| formula | space group | case | theory | result | lab value |
|---|---|---|---|---|---|
| Sr2CoRuO6 | C2/m, #12 | - | r2SCAN+U | maximum magnetic moment on an individual atom 2.92 μ_B; magnetisation μ_0M 0.00 T; energy of the lowest non-ferromagnetic order relative to the ferromagnetic state -66 meV per magnetic atom | - |
| Ba4Sr2Y3Sb3O18 | P1 | - | HSE06 | calculated E_g (direct) 5.69 eV; calculated band gap including spin-orbit coupling 5.70 eV | - |
| Y3AlN2 | P6_3/mmc, #194 | - | r2SCAN | magnetic moment 0.00 Bohr magnetons per atom | - |
| NaInSi2O6 | C2/c | - | r2SCAN | theoretical density 4.13 g/cc; decomposition energy (negative if stable) -23 meV/atom; cohesive energy 5.62 eV/atom | density 4.13 g/cm³ (pyroxene, calculated from X-ray cell) |
| CaRuO4 | Pbcn, #60 | (111)-oriented surface | r2SCAN | ionization potential (IP) 5.88 eV | - |
| Mn2Fe | I4/mmm | - | r2SCAN | E_f 0.05 eV/atom | - |
| Ba3Sr4O7 | Immm, #71 | - | HSE06 | E_f -2.64 eV/atom | - |
| BaTeS3 | Pnma | - | r2SCAN+rVV10 | E_f -1.09 eV/atom | - |
| MgHgGe2As4 | I-4, #82 | - | r2SCAN+rVV10 | bulk elastic modulus 63 GPa | - |
| Cr2GaC (chromium gallium carbide) | P6_3/mmc, #194 | - | r2SCAN | magnetic moment 0.00 Bohr magnetons per atom | - |
| YHf2N3 | P-3m1, #164 | - | r2SCAN | E_f -1.97 eV/atom | - |
| NiRh | P4/mmm | double counting: fixed, kelvin: 600 | r2SCAN+DMFT at 600 K with a fixed double counting | magnetic-ion contribution to the states at the poorer edge of the DMFT gap (0 if there is no gap or a wide band sets it) 0.00 % | - |